First-principles data

crystal	space group	system	theory	remark	result	observed
stannite CuZn2InS4	-	-	DFT-r2SCAN	-	shear modulus (Hill average) 31.52 GPa; Young's modulus (Hill average) 83.15 GPa; elastic constant C11 101.0 GPa; elastic constant C12 63.60 GPa; elastic constant C13 64.40 GPa; elastic constant C33 102.5 GPa	-
Cs3RbCd2Pb2	Pm	Tl substituting for Pb (site 2 of 2), 1 in 8	HISS	doubtful	theoretical widest gap near the Fermi level 0.443 eV; theoretical gap between filled and empty levels 0.443 eV	-
La6Ge3I5	No. 2	-	DFT-HSE06	-	density of states within about 0.4 eV of the Fermi level 0.208 states/eV per atom	-
Sb4Sc3BiSe6Te6	No. 6	-	HSE06+D3	-	volume 28.5 Å³/atom	-
IrCo2Cu2Al5	C2/m	(010) surface, 6.0 Å film	DFT-PBEsol	-	surface energy 1.90 J/m2	-
HfTiSnS6	No. 8	two-dimensional structure, 2-layer-thick film	DFT-r2SCAN	-	electron effective mass 0.57 m_e	-
Pd	No. 166	(0001) surface plane, 13.6 Å thick film	rVV10	doubtful: it includes the strain energy of another functional's geometry	surface energy 1.53 J/m2	Pd (fcc, Fm-3m): mean surface energy = 2.1 J/m²
Ba2WAlO6	Fm-3m	-	DFT-r2SCAN	-	lattice constant a 7.928 Å	-